Calculated properties

crystal  symmetry  system  method  remark  result
the gas-phase dissociative electron attachment e⁻ + MoO2Cl(OMe) → MoOCl(OMe)⁻ + O  -  -  r2SCAN-D4//ωB97X-D3(BJ)  not checked against measurements  thermochemical threshold energy at 0 K 5.30 eV
PdSn3  Cmce  r2SCAN-optimized geometry with lattice parameters b < c < a  r²SCAN  -  ballistic conductance per area (across the (001) plane) 0.366 ×10¹⁵ S/m²; ballistic conductance per area (across the (100) plane) 0.387 ×10¹⁵ S/m²; ballistic conductance per area (across the (010) plane) 0.393 ×10¹⁵ S/m²; ballistic conductance per area (across the (110) plane) 0.414 ×10¹⁵ S/m²; ballistic conductance per area (across the (101) plane) 0.388 ×10¹⁵ S/m²; ballistic conductance per area (across the (011) plane) 0.382 ×10¹⁵ S/m²
interstitial H inside the layer in free-standing monolayer 2H-MoSe2  -  -  HSE06  such sites, shapes and spins missed their lab check  distance from the H atom to its nearest neighbour, Mo (charge -1) 1.72 Å; Bader charge of the H atom (charge -1) -0.20 e
the reaction CH3CH2C* → CH3CHC* + H* on Mo/Si-terminated tetragonal MoSi2(110)  -  -  RPBE//rev-vdW-DF2  -  activation barrier from the adsorbed reactant 0.73 eV